Calculated properties

compound; space group; system; theory; remark; result
La2SnGe2; P4/mbm; Pb substituting for Sn, 1 in 6; rMS-RPBEl; -; D(E) averaged from about 0.4 eV below to about 0.4 eV above EF 0.444 states/eV per atom
monoclinic titanium gold antimonide Ti10AuSb5; C2; neutral Sb vacancy (next to 10 Ti), 32-atom cell; HSE06; -; D(E) averaged from about 0.4 eV below to about 0.4 eV above EF 0.574 states/eV per atom
monoclinic Sr2IrGa2 intermetallic; C2/m; -; mBEEF; -; D(E) averaged from about 0.4 eV below to about 0.4 eV above EF 0.647 states/eV per atom
cubic Ta15Ru intermetallic; Pm-3m; neutral Ta vacancy (site 2 of 4), 32-atom cell; TM; -; D(E) averaged from about 0.4 eV below to about 0.4 eV above EF 1.132 states/eV per atom
Ta2GaC MAX phase; -; -; BEEF-vdW; -; D(E) averaged from about 0.4 eV below to about 0.4 eV above EF 0.360 states/eV per atom
tetragonal PtAu2Cu4 intermetallic; I4/mmm; neutral Cu antisite on the Au site, 28-atom cell; PBEsol; -; D(E) averaged from about 0.4 eV below to about 0.4 eV above EF 0.345 states/eV per atom
trigonal Co9Ag7 intermetallic; P3m1; -; HSE06; -; "D(E) averaged from about 0.4 eV below to about 0.4 eV above EF 0.305 states/eV per atom; DOS spin polarization near EF -25.08 %; highest spin moment of any atom 2.356 Bohr magnetons"
monoclinic silver tin antimonide Ag3SnSb; P2_1/m; -; r2SCAN; -; D(E) averaged from about 0.4 eV below to about 0.4 eV above EF 0.357 states/eV per atom
orthorhombic hafnium niobium titanium oxide HfNbTi2O8; Pmm2; -; HISS; -; D(E) averaged from about 0.4 eV below to about 0.4 eV above EF 0.197 states/eV per atom
hexagonal Sc2Co3Al intermetallic; P6_3/mmc; -; r²SCAN-L; -; D(E) averaged from about 0.4 eV below to about 0.4 eV above EF 1.162 states/eV per atom
Hf2CrIr; P4/mmm; -; AM05; -; "D(E) averaged from about 0.4 eV below to about 0.4 eV above EF 0.839 states/eV per atom; DOS spin polarization near EF -27.20 %; highest spin moment of any atom 0.909 Bohr magnetons"
hexagonal Au7Cu2 intermetallic; P-62m; Au-site Hg (12-fold site), 1 in 21; PBEsol; -; D(E) averaged from about 0.4 eV below to about 0.4 eV above EF 0.313 states/eV per atom
orthorhombic Pd3Ag intermetallic; Cmmm; Pd-site Cd (next to 4 Ag and 8 Pd), 1 in 27; HSEsol; -; D(E) averaged from about 0.4 eV below to about 0.4 eV above EF 0.646 states/eV per atom
tetragonal scandium nickel germanide ScNi9Ge2; P4/mmm; -; r2SCAN; -; D(E) averaged from about 0.4 eV below to about 0.4 eV above EF 0.753 states/eV per atom
cubic BaNbO3; -; Nb-site Zr, 25% Zr; LDA; -; D(E) averaged from about 0.4 eV below to about 0.4 eV above EF 0.249 states/eV per atom
tetragonal V7Pt intermetallic; I4/mmm; -; r2SCAN; -; D(E) averaged from about 0.4 eV below to about 0.4 eV above EF 0.863 states/eV per atom
orthorhombic Sr2Cu3ZnSn4 intermetallic; C222; Sn-site Bi (site 1 of 3), 1 in 12; r²SCAN+SOC; -; D(E) averaged from about 0.4 eV below to about 0.4 eV above EF 0.342 states/eV per atom
monoclinic Sb2AsTeS; C2/m; -; rev-vdW-DF2; -; "D(E) averaged from about 0.4 eV below to about 0.4 eV above EF 0.142 states/eV per atom; ΔE_mix vs. C2/m Sb2AsS2 and C2/m Sb2AsTe2 6.040 meV atom⁻¹"
rhombohedral scandium zirconium phosphide ScZrP2; R-3m; -; HISS; -; D(E) averaged from about 0.4 eV below to about 0.4 eV above EF 0.271 states/eV per atom
hexagonal calcium nickel boride CaNi4B; P6/mmm; B-site Al, 1 in 6; HISS; -; D(E) averaged from about 0.4 eV below to about 0.4 eV above EF 0.302 states/eV per atom
monoclinic La3ScNi8 intermetallic; Cm; neutral La vacancy (next to 1 La, 12 Ni and 3 Sc), 36-atom cell; PBEsol; -; D(E) averaged from about 0.4 eV below to about 0.4 eV above EF 0.688 states/eV per atom
ZrPtPdIn; F-43m; Sn substituting for In, 1 in 8; r2SCAN; -; D(E) averaged from about 0.4 eV below to about 0.4 eV above EF 0.529 states/eV per atom
monoclinic Y3Zn4Ga4 intermetallic; C2/m; -; LDA; -; D(E) averaged from about 0.4 eV below to about 0.4 eV above EF 0.280 states/eV per atom
Pd6CuSn2; P42/mnm; -; HSE06; -; D(E) averaged from about 0.4 eV below to about 0.4 eV above EF 0.297 states/eV per atom
cubic Ti6Pt7Al16 intermetallic; Fm-3m; Al-site Ga (13-fold site), 1 in 16; HISS; -; D(E) averaged from about 0.4 eV below to about 0.4 eV above EF 0.214 states/eV per atom
W3MoGe2Si6; C2/m; -; r2SCAN; -; D(E) averaged from about 0.4 eV below to about 0.4 eV above EF 0.120 states/eV per atom
rhombohedral Sn2Si4CGe5; R3; -; HSE06; -; D(E) averaged from about 0.4 eV below to about 0.4 eV above EF 0.043 states/eV per atom
CaPdNi3B; P6/mmm; neutral Pd vacancy, 36-atom cell; r2SCAN; -; D(E) averaged from about 0.4 eV below to about 0.4 eV above EF 0.541 states/eV per atom
φ-AgIn2; I4/mcm; -; rev-vdW-DF2; doubtful; D(E) averaged from about 0.4 eV below to about 0.4 eV above EF 0.369 states/eV per atom
rhombohedral zirconium molybdenum nitride ZrMoN2; R-3; neutral Mo vacancy (site 2 of 2), 48-atom cell; r2SCAN; doubtful: a reported test of magnetic order or of stability may not show what is said of it; D(E) averaged from about 0.4 eV below to about 0.4 eV above EF 0.318 states/eV per atom
Nb6RhAu; Pm-3; -; optB86b-vdW; -; D(E) averaged from about 0.4 eV below to about 0.4 eV above EF 1.036 states/eV per atom
SrMg2Zn2In2; R-3m; neutral Sr vacancy, 49-atom cell; HSE12s; -; D(E) averaged from about 0.4 eV below to about 0.4 eV above EF 0.276 states/eV per atom